Simulation summary

| Formula | Case | Method | Remark | NQCC C_Q for ¹⁷O [MHz] |
|---|---|---|---|---|
| non-crystalline InGaZnO₄ formed by cooling at 270 kelvin per picosecond | O atom (bonded to 1 In, 1 Ga and 2 Zn; 3.45 Å from the defect) at interstitial H (charge +1; as a hydroxyl; nearest metals Ga at 2.3 Å, Ga at 2.7 Å, Zn at 2.7 Å, In at 2.8 Å and Zn at 3.0 Å) | LAK on r²SCAN geometries | such values missed their lab check; a learned potential made the glass | 1.54 |